First-principles data

1. reaction Ti(CH3)Cl3* → Ti(CH2)Cl3* + H* on Al-terminated γ-TiAl(110) precovered with 8.8 CH3 per nm², in-plane cell area 1.37 nm²: harmonic transition-state theory on RPBE//rev-vdW-DF2 (remark: the layer has a lower arrangement that the search missed; the surface itself rearranges; the search may have missed a lower arrangement of the layer; may include a further rebuilding of the surface; the layer is metastable; any barrier to entering the layer is left out; only an estimate, as no saddle converged; may be too fast, as any rise to the separated fragments isn't counted) log10 of the reaction probability per collision from the gas (300 °C, if the layer doesn't block it) -33.4
2. TaB2 (P6/mmm), indium diffusion via vacancies, on the Ta sublattice, in a pair with one Ta vacancy: PBEsol on r2SCAN geometries (remark: not checked against measurements) solute-vacancy binding energy (positive if they attract) 0.18 eV
3. zinc-blende GaAs (F-43m), Ga on As's site next to a vacancy of As, charge 0, spin 1/2, about C1 symmetry, nucleus: As with 4 Ga at 2.40 to 2.51 Å, 3.8 Å from the atom with the most spin: HSE06 (remark: the isotropic part lacks core polarization; in a test radical the isotropic part was over 25% off the all-electron value) isotropic ⁷⁵As hyperfine coupling a 81.2 MHz, axial ⁷⁵As hyperfine coupling b (A∥ = a + 2b) 19.4 MHz
4. reaction Ta((CH3)3CN)(HN(CH3)2)(NH)* → Ta((CH3)3CN)(NH)* + HN(CH3)2* on N-terminated ε-TaN(10-11): r2SCAN+rVV10//rev-vdW-DF2 (remark: this method puts whole depositions too far uphill) reaction energy (each species adsorbed separately) 0.09 eV
5. GaAl7N8 (Cm), Gd on Al's site, an ordered alloy, on the 2a site with 4 N neighbours at a mean 1.90 Å: HSE06 highest stable charge 1 e, lowest stable charge 0.00 e
6. ordered Hf0.5Zr0.5O2 (P-1), cerium-for-zirconium substitution, alloy with an ordered atomic arrangement: HSE06 (remark: this charge state isn't settled) distance from the Ce atom to its nearest neighbour, O (charge +2) 2.11 Å, displacement of the Ce atom from the lattice site (charge +2) 0.21 Å
7. the reaction SiH3Cl* → SiH3* + Cl* on Ni/Si-terminated NiSi(111) precovered with 1.7 CH2CHCH2 per nm², 1.16 nm² cell: optB88-vdW//rev-vdW-DF2 (remark: the same calculation in rev-vdW-DF2 missed its lab check on clean surfaces' barriers) activation barrier from the adsorbed reactant 0.21 eV, reverse activation barrier from the separately adsorbed products 1.58 eV, energy of the transition state relative to the gas-phase reactant -0.23 eV
8. ordered In0.5Al0.5P (P-4m2), interstitial manganese: HSE06 distance from the Mn atom to its nearest neighbour, P (charge +2) 2.42 Å, distance from the Mn atom to its nearest neighbour, P (charge +1) 2.42 Å, distance from the Mn atom to its nearest neighbour, P (charge 0) 2.31 Å
9. freestanding (101)-oriented HfO2 thin film 8 cation layers thick, cut from the ferroelectric orthorhombic Pca2_1 phase, polarization axis c, +1.5% applied biaxial strain, 1 OH⁻ bound to the positively poled surface and as many H⁺ to the negatively poled one per 37 Å² cell: r2SCAN on r2SCAN+rVV10 geometries (remark: not checked against measurements; the bare film is only metastable) energy change from the bare film (per pair of charges put on the faces, taking up H2O, negative if favorable) -3.005 eV
10. AlNi3 (Pm-3m), randomly distributed O interstitials, 2.9 per 100 host sites, ferromagnetic initial configuration: LDA on PBEsol geometries (remark: any ferromagnetism of this host is weak, and may not be real) mean size of an atom's magnetic moment 0.05 μB, largest size of an atom's magnetic moment 0.11 μB
11. wurtzite AlN (P6_3mc), silicon-for-nitrogen substitution, charge state -1: HSE06 (partly with r2SCAN force constants) + T-matrix (remark: not checked against measurements; the defect's scattering is probably a little low; a charged defect's resonance can depend on the cell's size; the change in the bonds probably reaches beyond the atoms calculated) lowest resonant phonon-scattering frequency (sharp or broad, from the scattering phase shifts) 5.0 THz
12. Mg/Sn co-substituted AlN in the layered hexagonal phase, kept flat, with cation-site fractions of 8.33% and 8.33%, respectively, cell and ions relaxed to zero stress, single Al40Mg4Sn4N48 SQS cell: r2SCAN+rVV10 (remark: not checked against measurements) energy relative to the wurtzite phase 216.3 meV per formula unit